DFT results

Mn1 Pt3 (I4/mmm)
functional: r2SCAN
maximum integrated spin magnetization within an atomic sphere: 4.08 μ_B
experiment: Mn1 Pt3 (Pm-3m): ordered moment 3.6 μB (for Mn)

LiGe3P3 (Pmc21)
functional: r2SCAN
splitting of the top two valence bands: 0.44 eV